DFT results

1. Zn in place of one Al atom 2.8 Å below the Al-terminated RuAl(100) surface: BEEF-vdW on rescaled rev-vdW-DF2 geometries (remark: the same calculation in rev-vdW-DF2 missed its lab check on pure metals) reaction energy ΔE for host + Zn(s) → Zn-substituted host + Al(s) 1.55 eV, energy of segregation from the corresponding site 5.8 Å deep to this site (negative if favorable) -0.17 eV
2. Zn in place of one Si atom 4.4 Å below the Si-terminated C54-TiSi2(111) surface, axes a < b < c: r2SCAN+rVV10 on rescaled rev-vdW-DF2 geometries (remark: the same calculation in rev-vdW-DF2 missed its lab check on pure metals; the clean surface is partly reconstructed) reaction energy ΔE for host + Zn(s) → Zn-substituted host + Si(s) 0.86 eV
3. I substituting for one Al atom at a depth of 4.9 Å in Al/Sc-terminated Al3Sc(111): BEEF-vdW on rescaled rev-vdW-DF2 geometries (remark: the same calculation in rev-vdW-DF2 missed its lab check on pure metals) I_Al defect formation energy with chemical potentials fixed by gas-phase HI minus ½ H2 for I and the elemental solid for Al 2.37 eV
4. Ga substituting for one Co atom at a depth of 3.0 Å in Co/Si-terminated CoSi(100): r2SCAN+rVV10 on rescaled rev-vdW-DF2 geometries (remark: the same calculation in rev-vdW-DF2 missed its lab check on pure metals; the slab may have a lower magnetic state; the clean slab may be magnetic; metastable, as a structure with a displaced host atom lies lower) Ga-for-Co substitutional energy with μ(Ga) = E(GaH3, gas) − (3/2)E(H2, gas) and μ(Co) = E(FM bulk Co) per atom 0.42 eV
5. Mo substituting for one Ta atom in the first layer of the Ta(110) surface: BEEF-vdW on rescaled rev-vdW-DF2 geometries (remark: the same calculation in rev-vdW-DF2 missed its lab check on pure metals) reaction energy ΔE for host + Mo(s) → Mo-substituted host + Ta(s) -0.23 eV, energy of segregation from the corresponding site 4.6 Å deep to this site (negative if favorable) 0.15 eV
6. single W-for-Mo substitution 1.1 Å under the terminating Si plane of tetragonal MoSi2(112): RPBE on rescaled rev-vdW-DF2 geometries (remark: the same calculation in rev-vdW-DF2 missed its lab check on pure metals) reaction energy ΔE for host + W(s) → W-substituted host + Mo(s) 0.49 eV, energy of segregation from the corresponding site 5.0 Å deep to this site (negative if favorable) 0.02 eV
7. one Ge-for-Si substitution 4.6 Å deep in NiSi2(111) with Si termination: r2SCAN+rVV10 on rescaled rev-vdW-DF2 geometries (remark: the same calculation in rev-vdW-DF2 missed its lab check on pure metals) reaction energy ΔE for host + Ge(s) → Ge-substituted host + Si(s) 0.53 eV
8. Al_Si in ScSi(010) (Sc-terminated, site depth 2.1 Å), axes c < a < b: BEEF-vdW on rescaled rev-vdW-DF2 geometries (remark: the same calculation in rev-vdW-DF2 missed its lab check on pure metals; run without spin, though it may be magnetic) reaction energy ΔE for host + Al(s) → Al-substituted host + Si(s) 0.76 eV